Computed values

With HSEsol, we obtain for Fe<sub>2</sub>RuNi<sub>2</sub>Cu (space group C2, #5) (remark: doubtful: it includes the strain energy of another functional's geometry) a ΔE<sub>mix</sub> vs. C2 Ru<sub>3</sub>Ni<sub>2</sub>Cu and C2 Fe<sub>3</sub>Ni<sub>2</sub>Cu of 21.82 meV/atom.

Calculations on a neutral missing sulfur atom (next to 1 Ta and 2 W) in a sheet of TaW<sub>2</sub>SnS<sub>8</sub> (36-atom cell, from the pure elements) with optPBE-vdW (remark: doubtful: it includes the strain energy of another functional's geometry) yield a defect formation energy of 2.80 eV.

Calculations on Mn<sub>4</sub>ZrTiSe<sub>8</sub> (space group P-1, #2) with r2SCAN yield a ρ<sub>calc</sub> of 5.364 g/cm^3, an average nearest-neighbor distance of 2.596 Å, a length of lattice vector a of 7.056 Å, a b-axis length of 7.274 Å, a c of 7.602 Å and an average bond length from Ti to its 6 closest atoms of 2.622 Å.

Calculations on TiMo<sub>2</sub>NbSe<sub>8</sub> (space group Pmm2, #25) with HSE06 yield a density of states N(E) averaged over approximately E<sub>F</sub> ± 0.4 eV of 0.345 states/eV per atom.

Calculations on an ultrathin sheet of sodium tin tribromide (space group Cmc2<sub>1</sub>, #36) (1 layer) with r2SCAN+rVV10 yield an ionisation energy of 6.48 eV.

With PET-OMat-S (machine-learned potential), we obtain for CoPt2Cu (space group R-3m) a Voigt–Reuss–Hill shear modulus of 81.73 GPa, an isotropic Young's modulus in the Voigt–Reuss–Hill (VRH) scheme of 215.4 GPa, a C<sub>11</sub> of 339.5 GPa, a C<sub>12</sub> of 135.0 GPa, a C<sub>13</sub> of 123.3 GPa and a C<sub>33</sub> of 328.9 GPa.

Calculations on Sn<sub>3</sub>Ge<sub>2</sub>Si (space group I-4m2, #119) with HSE06 yield a conduction-band effective mass of 0.02 m_e.

Calculations on Bi substituting for Ti in SnB2TiO6 (space group R-3) (1 in 4) with HSE06 (remark: doubtful: the cells may differ in a second way, such as a distortion that only some of them made, so their differences needn't come from the stated change) yield a length of lattice vector a of 4.853 Å, a c of 17.86 Å and a volume change per atom of 8.728 %.

Calculations on CsRb<sub>3</sub>Mg<sub>4</sub>P<sub>4</sub> (space group I4mm, #107) with PET-OMat-S (machine-learned potential) yield a mean atomic volume of 28.2 Å^3/atom.

Calculations on Ta<sub>2</sub>MoAlN<sub>2</sub> (space group P2<sub>1</sub>/m, #11) with HSE06 yield a density of states N(E) averaged over approximately E<sub>F</sub> ± 0.4 eV of 0.297 states/eV per atom.

Calculations on the (001) surface of Mo2IrNiGe2 (space group P-4m2) (12.6 Å film) with HSE06 yield a density of states N(E) averaged over approximately E<sub>F</sub> ± 0.2 eV of 0.357 states/eV per atom, a spin polarization near the Fermi level of 1.56 % and a largest on-site spin moment of 1.200 Bohr magnetons.

Calculations on the (10-10) surface plane of BaLa<sub>3</sub> (space group R-3m, #166) (10.8 Å film) with PBEsol yield a surface formation energy of 0.70 J m⁻².